Calculated properties

TbIrSi3 [I4mm] by HISS -> DOS near E_F (about ±0.4 eV) 0.211 states/eV per atom, spin polarization near the Fermi level 5.99 %, maximum spin magnetic moment on a single atom 6.040 μ_B
TaNb4C5 [R-3m, rhombohedral] by DFT-HSE06 -> DOS near E_F (about ±0.4 eV) 0.298 states/eV per atom
Ti2Sn [P63/mmc, hexagonal] by DFT-PBEsol -> DOS near E_F (about ±0.4 eV) 0.902 states/eV per atom
thiospinel CuCr2S4 by DFT-PBEsol -> DOS near E_F (about ±0.4 eV) 0.427 states/eV per atom, spin polarization near the Fermi level 80.36 %, maximum spin magnetic moment on a single atom 2.628 μ_B
Nb4InC2O [P-6m2, hexagonal], neutral In vacancy defect (Vac_{In}), 32-atom cell by TM -> DOS near E_F (about ±0.4 eV) 0.408 states/eV per atom
Ge5Si5C2 [P1, triclinic], Si-site As (As_{Si}) (site 5 of 5), 1 in 10 by GFN1-xTB (tight binding) -> DOS near E_F (about ±0.4 eV) 0.252 states/eV per atom
La3GeN [C2/m, monoclinic], neutral La vacancy defect (Vac_{La}) (13-fold site), 30-atom cell by DFT-HSE06 -> DOS near E_F (about ±0.4 eV) 0.490 states/eV per atom
Ti3W [Cmcm, orthorhombic], neutral W-on-Ti antisite (W_{Ti}) (14-fold site), 32-atom cell by DFT-HSE06 -> DOS near E_F (about ±0.4 eV) 0.968 states/eV per atom
La2Y2LuP5 [C2/m, monoclinic] by DFT-PBEsol -> DOS near E_F (about ±0.4 eV) 0.156 states/eV per atom
YCu4Al2 [I4/mmm, tetragonal] by DFT (LDA) -> DOS near E_F (about ±0.4 eV) 0.365 states/eV per atom
CdSnAsSb [R3m, rhombohedral], Cd-site In (In_{Cd}), 1 in 7 by DFT-HSE06 -> DOS near E_F (about ±0.4 eV) 0.125 states/eV per atom
HfNi4Au [F-43m, cubic], Ni-site Co (Co_{Ni}), 1 in 16 by DFT-r2SCAN -> DOS near E_F (about ±0.4 eV) 0.702 states/eV per atom, spin polarization near the Fermi level -21.94 %, total spin magnetic moment of the cell 3.436 μ_B, maximum spin magnetic moment on a single atom 1.620 μ_B
Nb2W2S7Te [P1, triclinic], neutral S vacancy defect (Vac_{S}) (site 1 of 7), 24-atom cell by r2SCAN+D3(BJ) -> DOS near E_F (about ±0.4 eV) 0.332 states/eV per atom
MoRh4 [I4/mmm, tetragonal] by DFT-PBEsol -> DOS near E_F (about ±0.4 eV) 1.120 states/eV per atom, VRH shear modulus G 154.8 GPa, Young's modulus (Voigt–Reuss–Hill average) 394.0 GPa, elastic stiffness constant C11 528.5 GPa, elastic stiffness constant C12 119.9 GPa, elastic stiffness constant C13 211.3 GPa
ScHfZrAl3 [Imm2] by optB88-vdW -> DOS near E_F (about ±0.4 eV) 0.769 states/eV per atom
LaCoIr [Imma, orthorhombic] by PBEsol+SOC -> DOS near E_F (about ±0.4 eV) 1.253 states/eV per atom
Y2AgNi3Ge4 [C222], Si substituting for Ge (site 2 of 3), 1 in 12 by SCAN+rVV10 -> DOS near E_F (about ±0.4 eV) 0.439 states/eV per atom
MnNiN2 [I-42d, tetragonal] by optB88-vdW -> DOS near E_F (about ±0.4 eV) 0.714 states/eV per atom
Y3ZrRh4 [P4/mmm, tetragonal], Y-site Sr (Sr_{Y}) (14-fold site), 1 in 12 by r2SCAN+rVV10+SOC -> DOS near E_F (about ±0.4 eV) 0.515 states/eV per atom
Ta4GaAlC2 [P-6m2, hexagonal], C-site N (N_{C}), 1 in 8 by DFT-r2SCAN -> DOS near E_F (about ±0.4 eV) 0.334 states/eV per atom
Ba2MgAg3Zn4 [P-4m2] by DFT (LDA) -> DOS near E_F (about ±0.4 eV) 0.559 states/eV per atom
Hf6TiN7 [R-3], neutral H interstitial, 28-atom cell by DFT-PBEsol -> DOS near E_F (about ±0.4 eV) 0.323 states/eV per atom
SrInB2O6 [R-3], Cd substituting for In, 1 in 4 by DFT-HSE06 -> DOS near E_F (about ±0.4 eV) 0.285 states/eV per atom
Sc5PSe4 [I4/m], I substituting for Se, 1 in 12 by TM -> DOS near E_F (about ±0.4 eV) 0.506 states/eV per atom